Calculated properties

formula, symmetry, theory, σ_abs/V for a small spherical nanoparticle in water at λ = 400–700 nm [μm²/μm³], σ_abs/V for a small spherical nanoparticle in water at λ = 700–1350 nm [μm²/μm³]
SrZnAl3, I4mm, r²SCAN, 10, 5.1